Simulation summary

HfTa2SnSe8 (space group P2/m), sheet, 1 layer by r2SCAN+rVV10 => cleavage energy 0.3 J/m2